crystal; system; theory; in-plane lateral strain [%]
WReS4; sheet, +1% uniaxial strain along a shortest lattice vector; r2SCAN; -0.677
Nb₂Se₂STe; 2D sheet, uniaxial strain of -1% in the sheet plane, transverse to the shortest primitive vector; PBEsol; 0.339